Computed values

| compound | symmetry | case | functional | surface energy of the lowest termination of (001) at the Sb-rich limit [J/m²] |
|---|---|---|---|---|
| HfSb<sub>2</sub> (hafnium diantimonide) | P4/nmm | face: (0 0 1), rich: Sb | r2SCAN+rVV10 | 0.57 |